DFT results

r2SCAN predicts that orthorhombic AuGa<sub>2</sub>Zn<sub>6</sub> (Immm) has a shortest Zn–Ga distance of 2.56 Å and a shortest Au–Zn distance of 2.60 Å. r2SCAN gives BaCaSn (P63mc) a shortest Ca–Sn distance of 3.23 Å and a shortest Ba–Sn distance of 3.69 Å. r2SCAN predicts that tetragonal F<sub>5</sub>GaIn<sub>2</sub> (P4/mmm) has a shortest Ga–F distance of 1.87 Å and a shortest In–F distance of 2.94 Å. r2SCAN gives orthorhombic CoNbNiRh (Pmmm) a shortest Nb–Co distance of 2.62 Å and a shortest Ni–Rh distance of 2.62 Å. r²SCAN+rVV10 gives Rb3As2Br9 (P-3m1) a shortest As–Br distance of 2.50 Å and a shortest Rb–Br distance of 3.68 Å. r2SCAN gives tetragonal Pd<sub>2</sub>RhTa (P4/mmm) a minimum Pd–Pd interatomic distance of 2.71 Å and a shortest Ta–Rh distance of 2.71 Å. r2SCAN predicts that tetragonal Fe<sub>2</sub>GeMn<sub>2</sub>SiTi<sub>2</sub> (P-4m2) has a shortest Mn–Si distance of 2.56 Å, a shortest Ti–Fe distance of 2.56 Å, a shortest Ti–Mn distance of 2.56 Å and a shortest Fe–Ge distance of 2.61 Å. r2SCAN gives monoclinic CoCrInS<sub>3</sub> (P2<sub>1</sub>/m) a shortest Co–S distance of 2.21 Å, a shortest Cr–S distance of 2.39 Å and a shortest In–S distance of 2.96 Å. r2SCAN gives Ca2Cu4InGa3 (P-4m2) a shortest Cu–Ga distance of 2.42 Å, a shortest Cu–In distance of 2.60 Å and a shortest Ca–Cu distance of 3.21 Å. r2SCAN predicts that orthorhombic Co<sub>7</sub>Nb<sub>2</sub> (Fmmm) has a minimum Co–Co interatomic distance of 2.23 Å and a shortest Nb–Co distance of 2.63 Å. r2SCAN predicts that rhombohedral Dy<sub>3</sub>Li<sub>4</sub>ScSe<sub>8</sub> (R-3m) has a shortest Sc–Se distance of 2.75 Å, a shortest Li–Se distance of 2.80 Å and a shortest Dy–Se distance of 2.83 Å. r2SCAN gives tetragonal MgRu<sub>2</sub>Zn (P4mm) a minimum Ru–Ru interatomic distance of 2.58 Å, a shortest Ru–Zn distance of 2.61 Å and a shortest Mg–Ru distance of 2.72 Å. r²SCAN+rVV10 gives K2TiSb2Se6 (C2/m) a shortest Ti–Se distance of 2.59 Å, a shortest Sb–Se distance of 2.82 Å and a shortest K–Se distance of 3.24 Å. r2SCAN gives monoclinic Ag<sub>3</sub>FSe (P2<sub>1</sub>/c) a shortest Ag–F distance of 2.36 Å and a shortest Ag–Se distance of 2.66 Å. r²SCAN+rVV10 predicts that Ba2SbBr (C2/c) has a shortest Ba–Sb distance of 3.39 Å and a shortest Ba–Br distance of 3.48 Å. r2SCAN predicts that NbZn2Al (P4/mmm) has a shortest Nb–Al distance of 2.75 Å and a minimum Zn–Zn interatomic distance of 2.75 Å.